First-principles data

Q: What does HSE06 give for V substituting for Cd in cinnabar-type CdTe (space group P3121) (1 in 12) (remark: doubtful: it includes the strain energy of another functional's geometry)?
A: The substitutional energy is -0.31 eV.